Crystal & System & Functional & Remark & Infrared intensity per cell for polarization perpendicular to the surface [km/mol] \\
\hline
α-cristobalite SiO₂(101) surface with 2.4 trimethylsiloxy and 2.4 OH groups per nm² & band of the O-H stretch of OH bonded to Si (2 modes per cell) at the reacting site before the step O-H* + HfCl4 → O-HfCl3* + HCl, 1.6 nm² cell & r2SCAN+rVV10 & not checked against measurements; one of several forms of this termination & 12 \\
otherwise H-covered Si(110) & band of the Ge-H stretch of GeH3 bonded to Ge (mixed with the Si-H stretch of SiH bonded to three Si; 2 modes per cell) at the reacting site after the step Ge2H6(g) → GeH3* + GeH3* (at two bonded surface atoms (bare Ge and bare Ge)), 1.3 nm² cell & PBEsol & not checked against measurements; the product may have lower forms & 6.3 \\